Calculated properties

SCAN+rVV10 run on AlIn2Zr (I4/mmm) finished: theoretical electronic band gap = 0.0 eV
r2SCAN+D3(BJ) run on TiHfGe2C4 (P3m1), constrained to the HfTiSi2C4 lattice finished: theoretical electronic band gap = 1.4 eV
DFT (r2SCAN) run on MgZn2SeTe2 (Imm2) finished: theoretical electronic band gap = 1.8 eV
rVV10 run on Hf2NbSb (P4/mmm) finished: theoretical electronic band gap = 0.0 eV
BLYP+D3 run on LaHCl2 (R3m) finished: theoretical electronic band gap = 3.9 eV
M08-HX run on TiSnO4 (I-4m2), +3% biaxial strain in the (001) plane finished: theoretical electronic band gap = 7.2 eV
hybrid DFT (HSE06) run on TaMo2 (Cmme) finished: theoretical electronic band gap = 0.0 eV
HISS run on HfSe (P63/mmc), on the lattice of TiSe finished: theoretical electronic band gap = 0.0 eV